r2SCAN meta-GGA predicts that MnGe2 (P4/mmm, no. 123) (no spin) has a formation energy of 0.19 eV/atom. r2SCAN meta-GGA gives SrMg2RuH8 (P-3m1, no. 164) a formation energy of -0.50 eV/atom. DFT (PBEsol) gives Zr3V3C (Fd-3m) a formation energy of -0.22 eV/atom. r2SCAN meta-GGA predicts that Ba2SnMo2N4 (Immm, no. 71) has a formation energy of -0.56 eV/atom. r2SCAN meta-GGA gives Ag3Cu4O8 (C2/m, no. 12) a formation energy of -0.45 eV/atom. r2SCAN meta-GGA predicts that Sc2RhO5 (P2/c, no. 13) has a formation energy of -2.63 eV/atom. r2SCAN meta-GGA predicts that LaMn2P2 (I4/mmm) has a formation energy of -1.05 eV/atom. r2SCAN meta-GGA predicts that WNiP (P-62m, no. 189) has a formation energy of -0.35 eV/atom. r2SCAN meta-GGA gives AgHg6InSi4O4F24 (P1) a formation energy of -2.38 eV/atom. r2SCAN meta-GGA predicts that Sr2Zn2TiN4 (P21/m, no. 11) has a formation energy of -0.92 eV/atom. r2SCAN meta-GGA predicts that BaGa2TiO6 (P-31m, no. 162) has a formation energy of -2.60 eV/atom. r2SCAN+rVV10 predicts that Ir2O5 (C2/c, no. 15) has a formation energy of -0.80 eV/atom. r2SCAN+rVV10 gives Co2NbTe6 (C2/m, no. 12) a formation energy of -0.26 eV/atom. r2SCAN meta-GGA gives TiNbSn2 (Pm) (no spin) a formation energy of -0.24 eV/atom. r2SCAN meta-GGA gives Rh2PdSi3 (Pnma, no. 62) a formation energy of -0.77 eV/atom. r2SCAN meta-GGA gives CuMgOF2 (P2/m) a formation energy of -2.52 eV/atom.